Al3YN4 [No. 8], Y-site Pt, alloy with ordered site occupancies; r2SCAN (remark: the spin is unsure); local moment on the Pt atom (charge +2, in its PAW sphere) 0.32 μB; local moment on the Pt atom (charge 0, in its PAW sphere) 0.37 μB; local moment on the Pt atom (charge -2, in its PAW sphere) 0.37 μB